monoclinic hafnia, complex formed by Sn incorporated on the Hf sublattice and N incorporated on the O sublattice, defect charge 0, S = 1/2, O position (3 × Hf, d_avg = 2.08 Å), ~C1 point symmetry
functional: HSE06 hybrid DFT
remark: this charge is never the stable one
total hafnium spin population: -0.01 electrons
total nitrogen spin population: 0.89 electrons
total oxygen spin population: 0.12 electrons
total tin spin population: 0.00 electrons

hafnon (hafnium silicate), complex formed by Y incorporated on the Hf sublattice and Si on the Hf site, q = 0, S = 1/2, approximate Cs symmetry
functional: PBEsol on HSE06 geometries
remark: a lower, rearranged state exists
total hafnium spin population: -0.01 electrons
total oxygen spin population: 1.02 electrons
total silicon spin population: -0.01 electrons
total yttrium spin population: 0.00 electrons

HZO (Pc), complex formed by W incorporated on the Hf sublattice and Si incorporated on the Hf sublattice, polar o-phase, alternating Hf and Zr (001) layers, charge state 0, total spin S = 1, near-C1 point symmetry
functional: PBEsol on HSE06 geometries
total hafnium spin population: 0.05 electrons
total oxygen spin population: 0.47 electrons
total silicon spin population: 0.00 electrons
total tungsten spin population: 1.34 electrons
total zirconium spin population: 0.14 electrons